Computed values

SrSn2Sb2 (space group R-3m); r2SCAN; mass per unit volume: 4.909 g/cc; average nearest-neighbor distance ⟨d_NN⟩: 3.045 angstrom; a-axis length: 4.440 angstrom; lattice parameter c: 33.80 angstrom; mean Sn-site bond distance (CN = 4): 3.214 angstrom
LaYCu2O4 (space group P-3m1), 1 + 1 superlattice; HSE06; mass per unit volume: 5.197 g/cc; average nearest-neighbor distance ⟨d_NN⟩: 1.955 angstrom; a-axis length: 3.680 angstrom; lattice parameter c: 11.41 angstrom; average distance from Y to its 6 nearest neighbors: 2.331 angstrom; average distance from La to its 6 nearest neighbors: 2.397 angstrom